Task: estimate the r2SCAN+rVV10 result for the Ni₃Sn₄(001) (C2/m)/AlAs(100) (F4̄3m) interface.
Answer: shortest interatomic distance across the interface 2.34 angstrom and interfacial dipole -0.42 eV

Task: estimate the r2SCAN+rVV10 result for the Pt(110) (Fm3̄m)/CuAlO₂(011̄2) (R3̄m) interface.
Answer: shortest interatomic distance across the interface 2.17 angstrom and interfacial dipole 1.08 eV